Simulation summary

When the Mg–Ge complex (Mg_Al–Ge_Al) in Al1 N1 (charge -1, spin 1/2, about C1 symmetry) is calculated with r²SCAN on HSE06 geometries (remark: this charge is never the stable one), the total spin-up minus spin-down population of the Al atoms is 0.17 electrons, the total spin-up minus spin-down population of the Ge atoms is 0.28 electrons, the total spin-up minus spin-down population of the Mg atoms is 0.00 electrons and the total spin-up minus spin-down population of the N atoms is 0.55 electrons. When the Hf–Hf complex (Hf_Al–Hf_Al) in alpha-Al2O3 (charge 0, spin 1, about Ci symmetry) is calculated with DD-PBE0 on HSE06 geometries (remark: the ground state is unsure), the total spin-up minus spin-down population of the Al atoms is 0.05 electrons, the total spin-up minus spin-down population of the Hf atoms is 1.38 electrons and the total spin-up minus spin-down population of the O atoms is 0.56 electrons.